CdGa2La2Zn2 (C2/m) by PBEsol => computed electronic band gap 0.00 eV
CoGeIrMn (F-43m), Sn_Ge, doped with 25% tin by PBEsol+DMFT => largest long-lived d-shell local moment in the paramagnetic state 3.629 μ_B, largest unscreened (instantaneous) d-shell local moment 3.772 μ_B
chalcopyrite zinc tin arsenide, vanadium on the Sn site, 1/8 substitution by PBEsol => M_tot per cell 1 μ_B, highest spin magnetic moment among all atomic sites 1.155 μ_B
Hf5Ti3C2N4 (P1) by HSE06 => computed electronic band gap 0.00 eV
ordered Ga0.4Al0.6N (C2/m), O_i⁰, 40-atom supercell, referenced to the pure elements by r²SCAN => defect formation enthalpy ΔHf 1.72 eV
SSeSnZn, Br_Se in a sheet, doped with 11.1% bromine by HISS (remark: doubtful) => ionisation energy 4.39 eV
TiMoAlC (P63mc), neutral Mo vacancy, 32-atom cell by HSE06 => DOS near EF (about ±0.4 eV) 0.334 states/eV per atom
Ga4NP3 (Cm), V_Ga⁰ (site 8 of 8), 32-atom supercell by r2SCAN+D3(BJ)-ATM => computed largest eigenvalue gap in the neighborhood of the Fermi level 0.681 eV, computed energy gap between occupied and unoccupied states 0.000 eV
Pt4Cu5Ge (P-1), neutral Pt vacancy (next to 8 Cu, 1 Ge and 3 Pt), 30-atom cell by PBEsol => DOS near EF (about ±0.4 eV) 0.364 states/eV per atom
V2W (I4/mmm), Cr_V, 1/18 substitution by HSE06 => ΔE_sub 0.98 eV
Al2Ba3Ge2 (Immm) by PBEsol (remark: without LO-TO splitting) => highest optical phonon frequency at Γ 355 cm⁻¹
Ge2Mn (I4/mcm), Bi_Ge, 1/16 substitution by r²SCAN => DOS near EF (about ±0.4 eV) 0.450 states/eV per atom, degree of spin polarisation around EF -19.55 %, M_tot per cell 15.79 μ_B, highest spin magnetic moment among all atomic sites 2.340 μ_B